Calculated properties

With LDA, we obtain for the neutral point defect Sn_{Se} (next to 3 Sn) in trigonal GeSe4Sn [P-3m1, No. 164] (24 atoms/cell) a density of states N(E) averaged over approximately E_F ± 0.4 eV of 0.373 states/eV per atom.